Simulation summary

| Crystal | Symmetry | Theory | Result |
|---|---|---|---|
| Se₄Te₂W₃ | P3m1, trigonal | r2SCAN+rVV10 | Se 4p electron count per atom (filled states) 4.3; centre of gravity of the occupied Se 4p states with respect to the top of the valence band -4.00 eV |
| LaRhF6 | Fm-3m | DFT (r2SCAN) | principal component of the electric field gradient at the lanthanum site 0.00 ×10²¹ V/m²; principal component of the electric field gradient at the rhodium site 0.00 ×10²¹ V/m²; principal component of the electric field gradient at the fluorine site 14.7 ×10²¹ V/m²; EFG asymmetry (F) 0.00 |
| Ba₃I₂O₆Se₂ | C2/c, monoclinic | DFT (r2SCAN) | principal component of the electric field gradient at the selenium site -35.4 ×10²¹ V/m²; EFG asymmetry (Se) 0.16; principal component of the electric field gradient at the iodine site 8.46 ×10²¹ V/m²; EFG asymmetry (I) 0.60; size of the I NMR quadrupolar coupling CQ 141 MHz; highest nuclear quadrupole resonance frequency of iodine 39.8 MHz |
| F₄Na₂O₂W | Pbcn, orthorhombic | r2SCAN shifted to the HSE06 gap | energy at which direct absorption first reaches 1 per micrometre 5.95 eV; calculated absorption onset energy minus bandgap 0.11 eV; energy at which direct absorption first reaches 10 per micrometre 6.85 eV; optical absorption coefficient for vertical transitions at a wavelength of 589 nm 0.00 per μm; maximum theoretical PV efficiency for a 0.5-micrometer-thick absorber (direct absorption only) 0.0 % |
| bismuth scandium chromium oxide (Bi₃ScCr₂O₁₂) | C2/c, monoclinic | DFT (r2SCAN) | shear modulus G 34.5 GPa; modulus of elasticity 89.1 GPa; Poisson's ratio ν 0.29; density 6.49 g/cm³; K 66.4 GPa; A^U 0.54 |
| hafnium titanium carbide (HfTi₂C₂) | R3̄m, rhombohedral | DFT (r2SCAN) | average interband ε₂ between 800 and 2500 nm 25 |
| SiAs | Cmc21 | r2SCAN+rVV10 | ΔEf -0.11 eV/atom |
| CrKP₂S₂Se₅ | C2, monoclinic | hybrid DFT (HSE06) | calculated band-gap energy 2.53 eV |
| Sr5Al2As6 | Pbam | r2SCAN+rVV10 | bandgap pressure coefficient αP 1.0 meV/GPa; calculated change in band gap per unit volumetric strain -0.05 eV; calculated volume deformation potential of the minimum direct band gap -0.06 eV; K 49.9 GPa |
| thallium silver rhenium oxide (TlAgRe₂O₈) | C2/m, monoclinic | r2SCAN+rVV10 | calculated minimum vertical band gap in the presence of SOC 2.93 eV |
| YAgZnAl intermetallic | F4̄3m, cubic | DFT (r2SCAN) | mean atomic volume 18.9 Å³ per atom |
| IrIn₂ intermetallic | Fddd, orthorhombic | DFT (r2SCAN) | nearest-neighbour Ir–In distance 2.70 Å |